Computed values

Task: estimate the r²SCAN+rVV10 result for the reaction AlMe2* → AlMe* + Me* (further dissociation; following AlMe3 → AlMe2* + Me*; the grafted Al is bonded to three Rh of the surface) on bare Rh(111) surface (0.99 nm² cell) (remark: not checked against measurements; r2SCAN+rVV10's magnetism here may be an artefact).
Answer: energy change of the reaction -0.03 eV and reaction energy into the product at the optimal site identified -0.28 eV

Task: estimate the r²SCAN on HSE06 geometries result for a F substitutional on C complexed with an O interstitial (F_C–O_i) in 4H-SiC (#186) (4H polytype, charge 0, spin 1/2, on the quasi-cubic site of C, about Cs symmetry, nucleus: C with 4 Si at 1.87 to 1.89 Å, 4.54 Å from the atom with the most spin, mean of 2 alike) (remark: probably depends on the cell's size; in a test radical the isotropic part was over 25% off the all-electron value).
Answer: ¹³C Fermi contact term a 17.0 MHz and axial component b of the carbon-13 hyperfine tensor (A∥ = a + 2b) 0.46 MHz

Task: estimate the LDA on r²SCAN+rVV10 geometries result for a shorted capacitor of wurtzite Al0.67Sc0.33N (0001) between Pt(111) electrodes (8 cation planes thick, ordered alloy with zigzag chains of the rarer cation, fcc Pt strained to fit the film, abrupt single-domain model, with 1/3 N added for each outermost cation at its top interface, polarized toward the top interface) (remark: the same calculation in HSE06 missed its lab check).
Answer: n-type SBH (polarization away from the interface) 1.47 eV, n-type Schottky barrier with polarisation pointing towards the interface 1.80 eV, E_F − E_V at the interface that the polarisation points away from 1.30 eV and hole Schottky barrier height with polarization pointing toward the interface 0.97 eV

Q: What does r²SCAN ΔSCF on r²SCAN+rVV10 geometries give for a Cl atom (in Cl3Ta; bonded to Ta, and to Ni of the surface; one of 2 alike) of reacted TaCl5 (split into Cl3Ta (on Ni and Si) and 2 × Cl (on Si)) on pristine NiSi(010) in the Pnma setting with b as the smallest lattice parameter (coverage 0.89 per nm²) (remark: its lab check passed, but had no case like this; the thin slab distorts; the surface is metastable, as it has a lower form; other products may be lower)?
A: The Cl 2p3/2 XPS peak position on a Fermi-referenced binding-energy scale calibrated with one measured line is 199.24 eV.

Q: What does scalar-relativistic r²SCAN give for the calcium–gold neutral-atom pair in isolation (lowest electronic state found, positive if the Au end is positive)?
A: The dipole moment at R = 0.7 Å is -2.92 D, the dipole moment at R = 0.8 Å is -2.28 D, the dipole moment at R = 0.9 Å is -2.64 D, the dipole moment at R = 1 Å is -3.40 D, the dipole moment at R = 1.1 Å is -4.27 D and the dipole moment at R = 1.2 Å is -5.03 D.

Task: estimate the r²SCAN+rVV10 result for the reaction Ge-S + H2O → Ge-OH + H-S of one molecule with one Ge-S bond in GeS2 (amorphous) (at one 2.26 Å bond picked as typical, with the attacked Ge bonded to 4 S, and the leaving S to 2 Ge at an angle of 82° to the bond, with the molecule beside it, before it reacts) (remark: a learned potential made the glass).
Answer: Bader charge on Ge at the site of attack 1.40 e, partial charge (Bader) on the leaving S -0.70 e, q_Bader(O of the molecule) -1.28 e and Bader effective charge of the H atom that undergoes transfer 0.62 e

Task: estimate the transition-state theory on r²SCAN+rVV10 result for the Cu monomer on Mo(110) with a quarter of the first-layer atoms replaced by Bi (remark: not checked against measurements; the added element's arrangement is assumed).
Answer: hopping rate per path in the easiest direction at 25 °C 0.77 s⁻¹, hopping rate per path in the easiest direction at 100 °C 330 s⁻¹, hopping rate per path in the easiest direction at 250 °C 320000 s⁻¹ and hopping rate per path in the easiest direction at 400 °C 1.5e+07 s⁻¹

Task: estimate the r²SCAN result for Hf on a lattice site (Hf_Si) in diamond cubic Si (in its lowest form at each charge).
Answer: elastic dipole P at charge 0, with P_ij = P δ_ij (positive for expansion of the host) 8.9 eV

Q: What does transition-state theory on ωB97M-V//r²SCAN+rVV10 give for the reaction GeH4(g) + Cl* → H* + GeH3Cl(g) (exchange with a surface group; the two bonds swap partners) at a surface Sn atom next to Ge on Cl-covered Ge(001)-2×1 (2.56 nm² cell) (remark: not checked against measurements)?
A: The decadic logarithm of the rate per available site in 1/s, from the gas phase over the barrier, at 1 Torr and 300 °C is -8.3, the decadic logarithm of the rate per available site in 1/s, from the gas phase over the barrier, at 1 Torr and 400 °C is -6.6, the decadic logarithm of the rate per available site in 1/s, from the gas phase over the barrier, at 1 Torr and 500 °C is -5.4, the log10[k(300 °C)/s⁻¹], starting from the adsorbed state is -0.3 and the log10[k(400 °C)/s⁻¹], starting from the adsorbed state is 1.5.

Q: What does rev-vdW-DF2 give for the reaction Ti(CH3CH(CH3)O)4(NH3)* → Ti(CH3CH(CH3)O)4* + NH3* on N/Ti-terminated TiN(100) (remark: this method missed its lab check; no saddle was found on the path)?
A: The E_a along the proposed path (from the adsorbed reactant) is 0.37 eV.

Q: What does r²SCAN+rVV10 give for a free-standing HfO2 slab (parent phase: polar orthorhombic Pca21, orientation: (001), cation layers: 3) (polar axis c, 1×2 cell, with 1 × (O²⁻ added on the positive face and O²⁻ taken off on the negative face) per 52 Å² cell) (remark: not checked against measurements; it may have no barrier to the lower form; only metastable; the k-mesh can miss a band edge)?
A: The ionization energy at the positive polar face is 7.99 eV, the ionization potential of the negatively polarized surface is 7.22 eV, the electron affinity of the positive polar surface is 4.33 eV, the P− surface electron affinity is 3.56 eV and the calculated E_g (counting any surface states) is 3.66 eV.

Task: estimate the LAK on r²SCAN geometries result for a Zn atom (bonded to 4 O; 3.48 Å from the defect) at an O vacancy holding one H (charge -1; as H on metal; the missing O was bonded to 1 In, 1 Ga and 1 Zn; nearest metals Zn at 1.6 Å, Ga at 2.0 Å, In at 2.5 Å, Ga at 3.2 Å and Zn at 3.7 Å) in amorphous InGaZnO4 of low density (4.75 g/cm³) (remark: such values missed their lab check; a learned potential made the glass; metals trap two of the electrons, and in HSE06 such forms are almost never as stable as charge +1).
Answer: ⁶⁷Zn NQCC (C_Q) 32.8 MHz

Q: What does RPBE//rev-vdW-DF2 give for CH2NH(ads) → CH2N(ads) + H(ads) on Al-terminated Al3Ta(110) (remark: not checked against measurements)?
A: The Δ_rE for separately adsorbed species is 0.28 eV.

Task: estimate the CCSD(T)//ωB97X-D3(BJ) result for the electron-impact fragmentation of ZrClBr2 gas into the cation ZrBr2⁺ and the atomic anion Cl⁻ (remark: not checked against measurements).
Answer: 0 K thermochemical threshold energy 8.90 eV

Task: estimate the r²SCAN + T-matrix and Boltzmann transport result for a Hf substitutional on Ga (Hf_Ga) in α-GaN (charge +1, no free-carrier scattering, 1e20 defects/cm³) (remark: this method missed its lab check on dopants that give free carriers; the defect's scattering is probably a little low).
Answer: mean phonon-defect scattering rate τ⁻¹ at 1 THz from the force-constant perturbation V_K alone 0.066 ns⁻¹, mean phonon-defect scattering rate τ⁻¹ at 1.5 THz from the force-constant perturbation V_K alone 0.34 ns⁻¹, mean phonon-defect scattering rate τ⁻¹ at 2 THz from the force-constant perturbation V_K alone 1.1 ns⁻¹, mean phonon-defect scattering rate τ⁻¹ at 3 THz from the force-constant perturbation V_K alone 6.4 ns⁻¹, mean phonon-defect scattering rate τ⁻¹ at 4 THz from the force-constant perturbation V_K alone 27 ns⁻¹ and mean phonon-defect scattering rate τ⁻¹ at 6 THz from the force-constant perturbation V_K alone 12 ns⁻¹

Q: What does CCSD(T)//ωB97X-D3(BJ) give for the gas-phase ion-pair formation e⁻ + SiMeF2 → SiF2⁻ + CH3⁺ + e⁻ (remark: not checked against measurements)?
A: The 0 K thermochemical threshold energy is 11.31 eV.

Task: estimate the r²SCAN ΔSCF on r²SCAN+rVV10 geometries result for a C atom (bonded to 3 H and C; 3.4 Å above the adsorbate-free surface's top heavy atom; one of 2 alike) of intact adsorbed AlEt3 on pristine Cu(111) (coverage 1.14 per nm²) (remark: its lab check passed, but had no case like this).
Answer: C 1s XPS peak position on a Fermi-referenced binding-energy scale calibrated with one measured line 284.14 eV

Task: estimate the r²SCAN result for an O vacancy near the interface of amorphous Hf0.5Zr0.5O2 on amorphous SiO2 (2.7 Å into the amorphous Hf0.5Zr0.5O2 from interface 1, at a site bonded to 2 Hf + 1 Zr) (remark: one site in one model; a metastable level in HSE06; the glass itself may hold the carrier; includes a wider rearrangement of the stack; not converged with the cell's size; a lower structure may be missing; the same calculation in HSE06 missed its lab check).
Answer: Fermi level above the amorphous Hf0.5Zr0.5O2 VBM at which charge states +2 and +1 have equal formation energy 3.93 eV

Task: estimate the HSE06 ΔSCF result for an Al atom (bonded to 6 O at 1.86 to 1.99 Å; 1.7 Å into the amorphous Al2O3 from the interface at the Ga face (0001) of GaN) in a stack of Al2O3 on GaN(0001) (remark: atoms' shifts narrowly missed their lab check; one small model of the interface; the glass has partly ordered; the frozen core made Al's shifts 12% off in test molecules).
Answer: Al 2p binding energy shift relative to the average inside the amorphous Al2O3 -0.56 eV

Q: What does r²SCAN give for an O atom (bonded to 2 Ga and 1 Zn; to 2 Ga and 2 Zn without the defect; 3.64 Å from the defect) at an O vacancy holding two H (charge 0; as two H on metals; the missing O was bonded to 1 In, 2 Ga and 1 Zn; nearest metals Ga at 1.8 Å, Ga at 2.1 Å, In at 2.1 Å, Zn at 2.6 Å and Zn at 3.6 Å) in amorphous In-Ga-Zn oxide (In:Ga:Zn = 1:2:1) (remark: not checked against measurements; a learned potential made the glass; with the core hole its sign may differ)?
A: The initial-state O 1s binding energy relative to the average for oxygen in the defect-free film is -0.12 eV and the initial-state contribution to the O 1s binding energy shift, referenced to the same atom with no defect present is -0.13 eV.

Task: estimate the transition-state theory on rev-vdW-DF2//r²SCAN+rVV10 result for the reaction Ru(tmm)(CO)3 → Ru(tmm)(CO)2* + CO (Ru(tmm)(CO)3 = tricarbonyl(trimethylenemethane)ruthenium) at a full inhibitor layer of acetic acid (bound by AcOH + OH* → C2H3O2* + H2O; 3.4 per nm²), less one molecule per cell, on amorphous WO3 with 4.1 OH per nm² (a model of tungsten's native oxide) (1.46 nm² cell, gas at 10 Pa) (remark: not checked against measurements; from a constrained structure, not a true saddle; one patch of a glass that a learned potential made; the separated products may be too high; with estimated vibrations).
Answer: common logarithm of the net per-site reaction rate in s⁻¹ at 150 °C, competition from other reactions ignored -15.0, common logarithm of the net per-site reaction rate in s⁻¹ at 250 °C, competition from other reactions ignored -12.2 and common logarithm of the net per-site reaction rate in s⁻¹ at 350 °C, competition from other reactions ignored -10.4

Task: estimate the r²SCAN-D4//ωB97X-D3(BJ) result for the gas-phase electron-impact dissociative ionization e + C2H3Cl → CH2CCl⁺ + H + 2e (parent molecule: chloroethylene).
Answer: 0 K thermochemical threshold energy 12.56 eV

Task: estimate the HSE06 (partly with r²SCAN force constants) + T-matrix and Boltzmann transport result for a S substitutional on O (S_O) in c-In2O3 (neutral, 1e20 defects/cm³) (remark: the same calculation in r2SCAN missed its lab check).
Answer: mean phonon-defect scattering rate τ⁻¹ at 0.5 THz from the force-constant perturbation V_K alone 0.020 ns⁻¹, mean phonon-defect scattering rate τ⁻¹ at 1 THz from the force-constant perturbation V_K alone 0.32 ns⁻¹, mean phonon-defect scattering rate τ⁻¹ at 1.5 THz from the force-constant perturbation V_K alone 1.8 ns⁻¹, mean phonon-defect scattering rate τ⁻¹ at 2 THz from the force-constant perturbation V_K alone 7.5 ns⁻¹, mean phonon-defect scattering rate τ⁻¹ at 3 THz from the force-constant perturbation V_K alone 51 ns⁻¹ and mean phonon-defect scattering rate τ⁻¹ at 4 THz from the force-constant perturbation V_K alone 54 ns⁻¹

Task: estimate the HSE06 on r²SCAN geometries result for an O atom (bonded to 2 In and 2 Zn; 2.89 Å from the defect) at interstitial H (charge +1; as a hydroxyl; nearest metals Zn at 2.2 Å, Zn at 2.3 Å, In at 2.7 Å, In at 2.7 Å and In at 2.8 Å) in amorphous phase of In-Ga-Zn-O with 4:1:1 cation stoichiometry (remark: such values missed their lab check; a learned potential made the glass; includes a lasting rearrangement of the glass).
Answer: ¹⁷O quadrupolar coupling constant C_Q -2.91 MHz

Task: estimate the rev-vdW-DF2 result for the band of the Al-O stretch of OH bonded to two Al (mixed with the motion of the slab's own bonds; 2 modes per cell) at the reacting site after the step O-H* + O-HfCl3* → (O)2HfCl2* + HCl (earlier: HfCl4 binds at O-H and loses Cl as HCl) on hydroxylated α-Al2O3(0001) with a bridging OH density of 15.3 nm⁻² (1.4 nm² cell) (remark: the product may have lower forms).
Answer: bond length averaged over the stretching bonds 1.826 angstrom

Task: estimate the a collision-limit estimate on r²SCAN-D4//PBE0-D3(BJ) result for the gas-phase reaction CoCp(CO)(N2) → CoCp(CO) + N2 (remark: not checked against measurements; a ground state's spin is unsure).
Answer: log₁₀ of the upper-bound high-pressure-limit rate coefficient in s⁻¹ at 200 °C 9.7, log₁₀ of the upper-bound high-pressure-limit rate coefficient in s⁻¹ at 300 °C 11.1 and log₁₀ of the upper-bound high-pressure-limit rate coefficient in s⁻¹ at 400 °C 12.2

Task: estimate the HSE06 result for tetragonal (P42/nmc) Hf0.5Zr0.5O2 co-doped with Y on 12.5% and Ce on 6.25% of the cation sites, with compensating vacancies on 3.12% of the O sites (stress-free, one quasi-random Hf13Zr13Y4Ce2O62 cell) (remark: not checked against measurements; the tetragonal cell is distorted, and is tetragonal only on average; nearer to cubic than to tetragonal).
Answer: ⟨ε_∞⟩ 4.53

Q: What does RPBE//rev-vdW-DF2 give for the (10-11) hexagonal Pd2Si surface (#189) (outer planes as cut: PdSi/Si/Pd/Pd at depths of 0.0/0.5/0.7/1.2 Å) (remark: not checked against measurements)?
A: The surface energy (at mid-range chemical potentials) is 1.27 J m⁻².

Q: What does ωB97M-V//ωB97X-D3(BJ) give for the gas-phase dissociative ionization e⁻ + P(NMe2)3 → P(NMe2)2⁺ + NMe2 + 2 e⁻ (remark: not checked against measurements)?
A: The 0 K thermochemical threshold energy is 8.40 eV.

Q: What does transition-state theory on rev-vdW-DF2//r²SCAN+rVV10 give for the reaction [C4H11O3P]* + Ru(tmm)(CO)3 → [C4H11O3P]Ru(tmm)(CO)2* + CO (Ru(tmm)(CO)3 = tricarbonyl(trimethylenemethane)ruthenium) at a full inhibitor layer of butylphosphonic acid (bound by BuPO3H2 + OH* → PC4H10O3* + H2O; 4.5 per nm²), less one molecule per cell, on hydroxylated monoclinic ZrO2 (-111) surface with a bridging OH density of 4.5 nm⁻² (1.33 nm² cell, gas at 10 Pa) (remark: not checked against measurements; from a constrained structure, not a true saddle; the reference layer relaxed to a lower form; with estimated vibrations)?
A: The E_a(from adsorbed state, 250 °C) in the Arrhenius rate law is 2.41 eV, the log k (base 10, k in s⁻¹) for the surface reaction from the adsorbed state at 250 °C is -10.0, the lg(k_rev/s⁻¹), T = 250 °C is 7.1 and the log10 γ (γ = reaction probability per collision) at 250 °C is -24.2.

Q: What does RPBE give for diffusion of the Co vacancy along the coincidence interface of B20 CoSi(001) with Ta-terminated WC-type TaN(0001) (matched at 8:21 surface cells, rotated by 0°, TaN strained by -0.5% and -1.5%) (remark: the same calculation in r2SCAN missed its lab check; an idealized interface; not relaxed in its magnetic state; the interface was relaxed in a higher electronic state)?
A: The E_segr vs the same defect in bulk CoSi (<0 = bound) is -0.34 eV.

Task: estimate the ωB97M-V//ωB97X-D3(BJ) result for the gas-phase dissociative electron attachment e⁻ + MgCl(OEt) → MgCl⁻ + OEt (remark: not checked against measurements; a structure keeps a stray imaginary mode).
Answer: 0 K thermochemical threshold energy 2.39 eV